Experimentally, unstrained CdGeP2 (chalcopyrite, I-42d) has a band gap of 1.72 eV. chalcopyrite CdGeP2 in I-42d (+0.5% biaxial strain in the (001) plane) was studied in PBE0, where its calculated direct gap Eg,dir equals 2.293 eV, its energy difference ΔE with respect to the unstrained lattice equals 0.360 meV/atom and its average in-plane stress (tensile positive) equals 0.512 GPa.
magnesium boron nitride (Mg₃BN₃) in #123 (+1.2% shear strain between [110] and [001]) was studied in DFT-LDA, where its calculated direct gap Eg,dir equals 0.509 eV.
Within r2SCAN+D3(BJ), RaAl₂Br₆ in #146 (on the lattice of RaGa2Br6) is found to have a calculated direct gap Eg,dir of 3.991 eV.
SrHgF₄ in #123 was studied in r²SCAN, where its calculated direct gap Eg,dir equals 2.938 eV.